First-principles data

At the a learned potential level, La2O3-Al2O3-SiO2 glass (23 mol% SiO2 and 19.5 mol% Al2O3, balance La2O3) shows a mass density ρm of 5.193 g cm⁻³, a number density of atoms of 64.21 atoms/nm³ and a mean cation coordination number of 5.885.
At the r²SCAN+rVV10 level, amorphous Sb38Ge8Te54 (remark: a learned potential made the glass) shows a material density of 5.826 g cm⁻³, a Young's modulus E of 22.2 GPa, a mean coordination number (MCN) of 2.70, an average bond length d_avg of 2.859 angstrom and a formation energy per atom of 0.0270 eV per atom.